RPBE on r2SCAN geometries run on Nb_Zr in a-Ru50Zr50, average over sites (remark: the same calculation in r2SCAN missed its lab check; a learned potential made the glass; only 1 site gave a value; sites were chosen for an easy hop of the host's atom) finished: activation energy of the vacancy hop relative to Zr's own (barrier difference less binding) = 0.31 eV
RPBE on r2SCAN geometries run on Pd on Zr's site in amorphous Ru50Zr50, mean over sites (remark: the same calculation in r2SCAN missed its lab check; a learned potential made the glass; some hops end in hardly any well; only 1 site gave a value; sites were chosen for an easy hop of the host's atom) finished: activation energy of the vacancy hop relative to Zr's own (barrier difference less binding) = 0.00 eV